Q: What does MACE-MPA-0 (machine-learned potential) give for CuIn2IrMg4 (No. 187)?
A: The enthalpy of formation is -0.21 eV atom⁻¹.

Task: estimate the DFT (PBEsol) result for AgCuSnTe4Zn (No. 82).
Answer: enthalpy of formation -0.16 eV atom⁻¹

Q: What does r2SCAN meta-GGA give for ordered Ga0.2Al0.8P0.8As0.2 (No. 160)?
A: The enthalpy of formation is -0.68 eV atom⁻¹.

Q: What does OFR2 give for AuGe2NiY (No. 119) (remark: doubtful: it includes the strain energy of another functional's geometry)?
A: The enthalpy of formation is -0.55 eV atom⁻¹.

Task: estimate the DFT (PBEsol) result for ordered Sc0.5In0.5N (No. 166).
Answer: enthalpy of formation -0.96 eV atom⁻¹

Q: What does DFT (PBEsol) give for Ta4Nb2C5N (Cm)?
A: The enthalpy of formation is -0.43 eV atom⁻¹.

Task: estimate the r2SCAN meta-GGA result for GaSb6P2As5 (R3m).
Answer: enthalpy of formation 0.17 eV atom⁻¹

Task: estimate the MS1 result for TiMo2Pt (F-43m).
Answer: enthalpy of formation -0.29 eV atom⁻¹

Q: What does rev-vdW-DF2 give for S2Sb (No. 12)?
A: The enthalpy of formation is -0.29 eV atom⁻¹.

Task: estimate the PET-MAD-S 1.6 (machine-learned potential) result for Se6SnTiZr (No. 146) (remark: doubtful: it includes the strain energy of another functional's geometry).
Answer: enthalpy of formation -1.06 eV atom⁻¹

Task: estimate the r2SCAN+D4 result for ordered AlP0.2As0.2Sb0.6 (No. 44) (remark: doubtful: it includes the strain energy of another functional's geometry).
Answer: enthalpy of formation -0.37 eV atom⁻¹

Task: estimate the vdW-DF-cx result for GeSc2Te (No. 194) (remark: doubtful: it includes the strain energy of another functional's geometry).
Answer: enthalpy of formation -1.11 eV atom⁻¹